Computed values

## dissociation of adsorbed (CH3)3CNH2 into adsorbed CH3C(CH2)(CH3)NH2 and H on Mo(110) with 2.3 preadsorbed Cp ligands per nm², surface cell area 1.75 nm²
r2SCAN+rVV10//rev-vdW-DF2 results
remark: the same calculation in rev-vdW-DF2 missed its lab check on clean surfaces' barriers
barrier height from the adsorbed reactant to the transition state: 0.75 eV

## monoclinic ZrO2 [P21/c], Y on Zr's site, charge +1, spin 1, about C1 symmetry, nucleus: Zr with 7 O at 2.09 to 2.17 Å, 2.17 Å from the atom with the most spin
DD-PBE0 on HSE06 geometries results
remark: a lower, rearranged state exists; the sign means little, as η is near 1
⁹¹Zr quadrupole coupling constant CQ: 22.0 MHz

## GaN(0001), with three Cl for every four top Ga atoms, one impact of a neutral 15 eV Ar atom, incident along the normal, aimed at a point 0.1 Å from the middle of the widest gap between the top atoms, on a line that passes 0.89 Å from Ga 0.1 Å below the top and 0.96 Å from N 0.7 Å below the top, slab at 0 K, depths below the host's highest atom, negative above it
r2SCAN molecular dynamics results
remark: one trajectory, not a mean
total kinetic energy of the slab atoms after 53.5 fs: 4.09 eV
total kinetic energy of the slab atoms after 59.1 fs: 4.87 eV
total kinetic energy of the slab atoms after 101.2 fs: 5.02 eV
total kinetic energy of the slab atoms after 143.3 fs: 4.59 eV
total kinetic energy of the slab atoms after 162.9 fs: 5.29 eV
total kinetic energy of the slab atoms after 202.2 fs: 6.31 eV

## amorphous In-Ga-Zn-O (In:Ga:Zn = 1:2:1), O atom (bonded to 2 In, 1 Ga and 1 Zn at 1.92 to 2.54 Å), pristine, quenched model 7
LAK on r2SCAN geometries results
remark: such values missed their lab check; a learned potential made the glass
electric quadrupole coupling constant C_Q of the O-17 nucleus: -2.48 MHz

## zinc-blende BP [F-43m], Mo on B's site, neutral, 1 unpaired electron
r2SCAN + T-matrix and Boltzmann transport results
remark: this method missed its lab check; leaves out scattering by the defect's spin or reorientation; rough, as its electronic state depends on the k-points
concentration of defects at which the phonon thermal conductivity at room temperature falls by 10%: 1e+18 per cm³
concentration of defects at which the phonon thermal conductivity at room temperature falls by 50%: 2.4e+19 per cm³

## elementary step SiHCl3* → SiHCl2* + Cl* on NiSi(111) (Ni/Si termination, CO precoverage 8.6 nm⁻²), surface cell area 1.16 nm²
harmonic transition-state theory on r2SCAN+rVV10//rev-vdW-DF2 results
remark: the same calculation in rev-vdW-DF2 missed its lab check on clean surfaces' barriers; the surface itself rearranges; the layer rearranges into a higher form than its reference, and a lower one may exist; the barrier may be too high, as the path starts above the reactants' lowest state; further bonds break past the saddle
log10(k_rev/s⁻¹) at 300 °C, per site at unit coverages: -9.1

## P_In near the pseudomorphic In0.5Ga0.5As/InP(001) heterointerface, 3.8 Å into the InP from interface 1, site bonded to 4 P
HISS results
remark: one site in one model; shallow levels aren't counted
most stable defect charge state with the Fermi energy at the valence-band maximum of In0.5Ga0.5As: 2 e
lowest-energy charge state with the Fermi level at the In0.5Ga0.5As CBM: 0.00 e

## acid-promoted hydrolysis of the Ge–N linkage in GeF3-NHGe(OH)3, a molecular model of surface-oxidised germanium nitride, by H3O⁺ in the aqueous phase, 3 added explicit waters, c(etchant) = 1 mol/L, along the associative path
r2SCAN-D4/SMD//B3LYP-D4 results
remark: this method missed its lab check; probably too high, as the hydronium must stay beside the bond
free energy of the pre-reaction complex with respect to the isolated reactants at 25 °C: 27.4 kJ mol⁻¹
Gibbs energy change from the separated reactants to the first intermediate (adduct) at 25 °C: 15.7 kJ mol⁻¹
TS2 free energy referenced to the free reactants (H-transfer step, T = 25 °C): 8.4 kJ mol⁻¹
second-intermediate free energy referenced to the free reactants (adduct, 25 °C): -14.5 kJ mol⁻¹
Gibbs free energy of the third intermediate (adduct) relative to the separated reactants at 25 °C: -18.2 kJ mol⁻¹
TS4 Gibbs free energy w.r.t. reactants at infinite separation (Ge–O bond making, 25 °C): -10.9 kJ mol⁻¹

## 8-formula-unit SrZrO3 perovskite supercell with 2 Hf substituted for Zr, single SQS cell clamped at its stress-free shape and volume, P21/m space group, pseudocubic setting with a ≤ b ≤ c, one domain, T = 0 K
DFT-LDA results
remark: the same calculation in r2SCAN+rVV10 missed its lab check
directionally averaged static relative permittivity εr: 31.5
zero-frequency relative permittivity along a: 33.3
static dielectric tensor component εbb: 30.4
static dielectric tensor component εcc: 30.9

## formation of V(SiCl3)Cl3 from VCl4 and SiCl2 via gas-phase insertion
ωB97X-D3(BJ) results
molar reaction entropy ΔrS at T = 298 K and p = 1 bar: -164.3 J/(mol K)
vibrational zero-point term in ΔrH: 5.1 kJ mol⁻¹

## SiHCl3 adsorbed on the PF3-precovered Si-terminated Mo3Si(110) surface (3.7 PF3/nm²), surface cell area 1.35 nm²
optB88-vdW//rev-vdW-DF2 results
remark: the same calculation in rev-vdW-DF2 missed its lab check on clean surfaces; it binds differently on the clean surface
shift in adsorption energy vs. the clean surface (positive if weaker): -0.17 eV

## (0001) face of bare ruthenium, ordered monolayer of the carboxylic acid C19H38O2 (R-COOH → RCOO* + ½ H2, R = octadecyl)
BEEF-vdW on rev-vdW-DF2 geometries results
remark: not checked against measurements; a small difference, which magnifies errors
differential reaction energy per molecule from 3.97 to 4.54 molecules/nm² (negative = favorable): -1.5 eV
differential reaction energy per molecule from 4.54 to 5.29 molecules/nm² (negative = favorable): -3.0 eV

## CuAu-I ordered InGaAs2 [P-4m2], Be on Ga's site next to Si on In's site, In and Ga in alternate (001) planes (the real alloy is mostly random), charge 0, C1 symmetry, local vibrational mode: the 4th highest of 6
DFT (r2SCAN) results
Δω_harm (²⁸Si→³⁰Si at defect Si): -9.5 cm^-1

## amorphous InGaZnO4 with 6.9 OH per nm², band of the W-F stretch of F bonded to W (mixed with the bend of OH bonded to Ga and W; the higher in wavenumber of 2 such; one mode per cell) at the reacting site after the step O-H* + WF6 → O-WF5* + HF, 1.2 nm² cell
DFT (PBEsol) results
remark: one small patch, and a learned potential made the glass; the product may have lower forms
mean length of the bonds involved in the stretch: 1.868 angstrom

## cleavage of the Si–O bond by aqueous OH⁻ in the Si(OSiH3)2F-OSiH3 cluster model of SiO2, 3 added explicit waters, c(etchant) = 1 mol/L, along the associative path
ωB97M-V/SMD//B3LYP-D4 results
remark: this method missed its lab check; no saddle was found, so a constrained structure stands in for it
ΔE_elec of TS1 (Si-O formation) vs. separated reactants: -40.9 kJ mol⁻¹

## perovskite-phase SrZrO3 with 1 bismuth and 1 lithium co-substituted for strontium in every 8 formula units, configuration: lowest-energy found, stress: none, space group: Pm, axes: pseudocubic (a ≤ b ≤ c)
r2SCAN+rVV10 results
remark: not checked against measurements; another form of the cell is lower in this method; the cell is polar, so this may be a frozen ferroelectric's response; includes local shifts around the defects
P_ionic from formal oxidation states: 11.1 μC/cm2

## Si(CH3)(OH)2–OSiH3 + HF (aqueous Si–O cleavage, low-k organosilicate cluster model), etchant at 1 mol/L, no additional explicit waters, associative path
r2SCAN-D4/SMD//B3LYP-D4 results
remark: this method missed its lab check; the change with temperature is unreliable
log10 of the reaction rate per bond in 1/s from the Eyring equation at 80 °C with 1 M etchant: -1.7

## CH2 adsorbed on Rh(111) precovered with 1.9 (EtCp) per nm², 1.57 nm² cell
rev-vdW-DF2 results
remark: this method missed its lab check on clean surfaces
formation energy relative to CH4(g) and H2(g): 0.85 eV

## freestanding anatase (I41/amd) TiO2 (100) slab with 8 cation layers, 2 O per face swapped for 2 Cl each, both faces, 2×1 cell of area 72 Å²
r2SCAN+rVV10 results
remark: not checked against measurements; the k-mesh can miss a band edge
mean IE of the two faces: 8.48 eV
depth of the conduction band minimum below the vacuum level, averaged over both faces: 5.83 eV
calculated E_gap (counting any surface states): 2.65 eV

## amorphous In-Ga-Zn-O (In:Ga:Zn = 1:1:2), Zn atom (bonded to 4 O; 2.54 Å from the defect) at interstitial H (charge +1; as a hydroxyl; nearest metals Ga at 2.4 Å, Zn at 2.5 Å, Ga at 2.7 Å, Zn at 2.8 Å and In at 2.9 Å)
DFT (r2SCAN) results
remark: not checked against measurements; a learned potential made the glass; without the cell's charged background, about 0.2 eV higher per unit of positive charge; with the core hole its sign may differ
initial-state contribution to the Zn 1s binding energy shift from the average over Zn atoms in the defect-free film: 0.35 eV
initial-state zinc 1s core-electron binding energy minus that of the same atom without the defect: 0.58 eV

## octafluorocyclobutane adsorbed on bare Ni(111), undissociated, 1.20 molecules/nm²
r2SCAN+rVV10 results
remark: this method missed its lab check
electronic adsorption energy ΔE_ads, exothermic negative: -0.42 eV

## orthorhombic (Pca2_1) Hf0.5Zr0.5O2(001) ferroelectric capacitor with Ta-terminated TaN(111) electrodes at zero bias, 8 cation planes thick, ordered alloy, rock-salt TaN strained to fit the film, abrupt single-domain model, polarization counted from cubic fluorite, with 1 O added for each outermost cation at its top interface, at the bottom electrode
TASK on r2SCAN+rVV10 geometries results
remark: the same calculation in r2SCAN+rVV10 missed its lab check; an electrode reconstructed; includes any change in the interface's bonding
change in electron barrier height on polarisation reversal (pointing away from the electrode minus towards it): -0.84 eV

## indium gallium oxide (amorphous, 2 In per 1 Ga), O atom (bonded to 2 In and 1 Ga; to 3 In and 1 Ga without the defect; 1.57 Å from the defect) at an O vacancy holding two H (charge +2; as one H on metal and a hydroxyl; the missing O was bonded to 2 In and 2 Ga; nearest metals Ga at 1.8 Å, Ga at 1.9 Å, In at 2.7 Å, In at 3.2 Å and Ga at 3.5 Å)
DFT (r2SCAN) results
remark: not checked against measurements; a learned potential made the glass; includes a lasting rearrangement of the glass; without the cell's charged background, about 0.2 eV higher per unit of positive charge; with the core hole its sign may differ
initial-state contribution to the O 1s binding energy shift from the average over O atoms in the defect-free film: -0.07 eV
initial-state oxygen 1s core-electron binding energy minus that of the same atom without the defect: -0.23 eV

## silicon [No. 227], cleavage fracture on a (111) plane decorated with P_Si substitutional defects, P areal density 3.9 nm⁻², i.e. 1 per 2 in-plane primitive cells, uncharged cell, interlayer spacing 2.36 Å at the cut
PBEsol on rescaled r2SCAN geometries results
remark: not checked against measurements; may depend on the slab's thickness; less certain, as the guest may lift the face's reconstruction
change in relaxed work of separation per P atom (bulk-to-surface segregation energy, negative if embrittling): -1.09 eV
relative change in relaxed cleavage energy compared with the pristine crystal: -24.0 %
relaxed cleavage energy (sum over both faces): 2.16 J/m²